Simulation summary

| formula | symmetry | functional | bulk elastic modulus [GPa] |
|---|---|---|---|
| SnInTi4C2 | #187 | PBEsol | 143 |
| InAl3PAsSb2 | #38 | PET-OMat-S (machine-learned potential) | 54 |
| NbTaY2N4O2 | #6 | r2SCAN | 181 |
| Al3Ag4 | #146 | EAM (force field) | 108 |